Calculated properties

| crystal | symmetry | method | remark | formation energy [eV per atom] |
|---|---|---|---|---|
| Rb2CuP | Cmcm | r²SCAN | - | -0.39 |
| NiAg | Cmmm | LDA | doubtful: it includes the strain energy of another functional's geometry | 0.19 |